Calculated properties

B₂CS (No. 122); PBEsol; me* 0.35 m₀
hafnium germanate (No. 18); AM05; me* 0.44 m₀